[DFT (r2SCAN)] Zr2B (space group Cmcm): minimum B–B interatomic distance = 1.84 angstrom, minimum Zr–B interatomic distance = 2.51 angstrom
[DFT (r2SCAN)] La2ScHfP4 (space group P2/m): abs. cross section per particle volume (small sphere in water, 400–700 nm) = 11 μm²/μm³, abs. cross section per particle volume (small sphere in water, 700–1350 nm) = 6.7 μm²/μm³